Simulation summary

When a (101) slab of Pd3Al [#140] (4.4 Å film) is calculated with r2SCAN+SOC, the density of states within about 0.2 eV of the Fermi level is 0.498 states/eV per atom.
When the neutral carbon interstitial in Zr2NbPt9 [#123] (24-atom cell) is calculated with HSE03 (remark: doubtful: the average over energy may be far from the value at the Fermi level itself, and can even change the other way), the density of states within about 0.4 eV of the Fermi level is 0.329 states/eV per atom.
We ran r²SCAN on the (100) surface of BeCu2Br4 [I-42m] (14.0 Å film) and found that its electron affinity is 3.18 eV.
We ran r²SCAN on silver on the zinc site (site 1 of 3) in Ca2Zn3Al [#8] (16.7% Ag) and found that its lattice constant a is 10.46 Å, its lattice constant b is 4.561 Å, its lattice constant c is 7.377 Å, its mean distance from the doped site to its 10 nearest neighbours is 3.026 Å and its change in volume per atom is 1.154 %.